DFT results

Task: estimate the HISS result for La2InGe (space group Amm2).
Answer: density of states within about 0.2 eV of the Fermi level 0.772 states/eV per atom and mean Fermi velocity 2.922 10⁵ m/s

Task: estimate the DFT (r2SCAN) result for a film with its surfaces parallel to the (11-20) planes of AuBa$_3$ (roughly 14 Å in thickness, outermost Au sites occupied by Pd).
Answer: density of states within about 0.2 eV of the Fermi level 1.253 states/eV per atom

Q: What does DFT (r2SCAN) give for the (100) surface of Hf2AgZn2 (space group P4/mbm) (10.0 Å film)?
A: The density of states within about 0.2 eV of the Fermi level is 0.756 states/eV per atom.

Task: estimate the hybrid DFT (HSE06) result for a Ga$_3$PdSc$_2$(10-10) slab (space group P6$_3$/mmc, #194) (9.1 Å thick).
Answer: density of states within about 0.2 eV of the Fermi level 0.330 states/eV per atom

Task: estimate the HISS result for an AsPdSr(11-20) slab (space group P6$_3$/mmc, #194) (6.4 Å thick).
Answer: density of states within about 0.2 eV of the Fermi level 0.478 states/eV per atom

Q: What does DFT-PBEsol give for a Mg$_2$Rh$_3$Si(010) slab (space group Cmmm, #65) (19.0 Å thick)?
A: The density of states within about 0.2 eV of the Fermi level is 0.322 states/eV per atom.

Task: estimate the vdW-DF2 result for a CCrMoSi$_2$Y$_2$(010) slab (space group Cm, #8) (9.3 Å thick).
Answer: density of states within about 0.2 eV of the Fermi level 0.565 states/eV per atom

Q: What does DFT (r2SCAN) give for an Ag$_2$CoSc$_3$(010) slab (space group Cmmm, #65) (6.8 Å thick) (remark: doubtful)?
A: The density of states within about 0.2 eV of the Fermi level is 0.720 states/eV per atom.

Q: What does TASK give for Ir$_2$MnNi$_6$ (space group P-1, #2) (remark: not the ground state)?
A: The density of states within about 0.2 eV of the Fermi level is 1.052 states/eV per atom, the spin polarisation near the Fermi level is -53.46 % and the largest spin moment on one atom is 3.829 μB.

Task: estimate the HSE06+D3(BJ) result for a 2D sheet of MoSe$_6$TaW (space group Cm, #8) (layer number N = 1).
Answer: density of states within about 0.2 eV of the Fermi level 0.341 states/eV per atom

Task: estimate the BEEF-vdW result for CuNi$_4$ (space group I4/m, #87).
Answer: density of states within about 0.2 eV of the Fermi level 1.351 states/eV per atom, spin polarisation near the Fermi level -73.32 % and largest spin moment on one atom 0.528 μB

Task: estimate the AM05 result for the (010) surface of Mg2La3Pt2AuIn (space group Amm2) (13.2 Å film).
Answer: density of states within about 0.2 eV of the Fermi level 0.803 states/eV per atom